DFT results

| compound | case | functional | Ga–N distance for the bond formed in the reaction, in the product [angstrom] | H–O distance for the bond formed in the reaction, in the product [angstrom] |
|---|---|---|---|---|
| alpha-cristobalite SiO2 (101) surface, single silanol coverage 4.9 /nm² | reaction O-GaMe2* + NH3 → O-GaMe(NH2)* + CH4 (co-reactant's ligand exchange; following O-H* + GaMe3 → O-GaMe2* + CH4; the grafted Ga is bonded to one O and one OH of the surface), 1.63 nm² cell | r2SCAN+rVV10 | 1.81 | 0.99 |